Simulation summary

| Compound | Symmetry | Functional | Result |
|---|---|---|---|
| MnK4As2S8 | P2/c | r²SCAN+rVV10 | convex hull distance ΔE_hull 13 meV atom⁻¹; atomization energy per atom 3.45 eV per atom; calculated density 2.61 g/cm3 |
| La-Pt-Al compound La2PtAl3 | P6_3/mmc | r2SCAN | ΔE_f -0.80 eV per atom |
| RbCuZrSe2S | Cmcm | r2SCAN | number of 4p electrons per rubidium atom in filled states 6.0; DOS-weighted average of E − E_VBM over occupied Rb 4p states -11.36 eV; number of 3d electrons per copper atom in filled states 9.7; DOS-weighted average of E − E_VBM over occupied Cu 3d states -2.38 eV; number of 4d electrons per zirconium atom in filled states 2.7; number of 4p electrons per selenium atom in filled states 4.8 |
| Tl3Er2TmS6 | C2/m | r²SCAN+rVV10 | shortest Tm–S bond length 2.70 Å; shortest Er–S bond length 2.71 Å; shortest Tl–S bond length 3.20 Å |
| Sr-Rh-Pd-Bi compound Sr2Rh3PdBi4 | P-4m2 | r²SCAN+rVV10 | Im ε_inter at ħω = 3 eV 7.3; Im ε_inter at ħω = 5 eV 8.0 |
| Mg6Rh2Ag | P-3m1 | r2SCAN | position of the reflectivity dip 560 nm; dip reflectivity R_dip 49 % |
| Ti5Mn4Ru | P4/mmm | r2SCAN | DOS at the Fermi level 0.76 per eV per atom |
| Li2CaLaF8 (lithium calcium lanthanum fluoride) | I-4 | r2SCAN | volume per atom 13.0 A^3/atom |
| double perovskite MoCoBa2O6 | - | r²SCAN+U shifted to the HSE06 gap | long-wavelength refractive index 2.33; electronic contribution to the dielectric constant 5.41; n(589 nm) 2.47; V-number 11; photon energy at which the direct absorption coefficient reaches 1 μm⁻¹ 3.05 eV; theoretical energy difference ΔE (absorption onset minus band gap) 0.28 eV |
| TiOsGe (titanium osmium germanide) | Ima2 | r2SCAN | number of 4p electrons per germanium atom in filled states 3.1; E_F-referenced center of mass of the occupied Ge 4p partial DOS -4.27 eV |
| Ba2MgAs2 (barium magnesium arsenide) | Ibam | r²SCAN+rVV10 | bulk modulus K 42 GPa |
| Sr2EuTaO6 (strontium europium tantalum oxide) | R-3 | r2SCAN | shortest Ta–O bond length 2.00 Å; shortest Eu–O bond length 2.29 Å; shortest Sr–O bond length 2.50 Å |
| C10H6N6O3 | P-1 | r²SCAN+rVV10 | elastic stiffness constant C11 30.2 GPa; elastic stiffness constant C12 12.6 GPa; elastic stiffness constant C13 8.7 GPa; elastic stiffness constant C22 17.1 GPa; elastic stiffness constant C23 12.4 GPa; elastic stiffness constant C33 21.9 GPa |
| Cs2TaI6 (cesium tantalum iodide) | Fm-3m | r²SCAN+rVV10 | magnitude of m_s(Ta) with SOC 0.68 μB; total spin mag. moment incl. SO coupling 0.98 μB per formula unit |
| Sc-Mg-Pt compound Sc4MgPt5 | P4/mmm | r2SCAN | EFG tensor eigenvalue V_zz for Mg 0.11 ×10²¹ V/m²; EFG asymmetry parameter η at the Mg site 0.00; magnitude of the Mg quadrupole coupling constant 0.514 MHz; highest nuclear quadrupole resonance frequency of magnesium 0.154 MHz |
| C5H3CdN5O2 | P2_1/c | HSE06 | theoretical bandgap 3.49 eV |